Calculated properties

Calculations on P4_2/mnm TiO2(101) with a P6_3/mcm Nb5N6(0001) overlayer with r2SCAN+rVV10 yield a shortest distance across the interface of 2.09 angstrom and an interface dipole of -1.18 eV.

Calculations on TiCu/O-terminated diamond(111) with r2SCAN yield an areal energy density of the interface of -6.91 J/m2.